Simulation summary

When CdSbO₂F in P2₁/m is calculated with r2SCAN meta-GGA, the incompressibility is 54 GPa.
We ran r2SCAN meta-GGA on AuSiP in R3m and found that its incompressibility is 88 GPa.
When NiAsSe in P213 is calculated with r2SCAN meta-GGA, the incompressibility is 109 GPa.
We ran r2SCAN meta-GGA on GdB₉ in P4/mmm and found that its incompressibility is 155 GPa.
We ran r2SCAN meta-GGA on Ir₃As₂P₄ in P2₁/c and found that its incompressibility is 193 GPa.
We ran r2SCAN meta-GGA on La2CuBr in R-3m and found that its incompressibility is 35 GPa.
We ran r2SCAN meta-GGA on Be2Al2O5 in C2/c and found that its incompressibility is 215 GPa.
We ran r2SCAN meta-GGA on TaVNi₂Sn₂ in P6₃/mmc and found that its incompressibility is 162 GPa.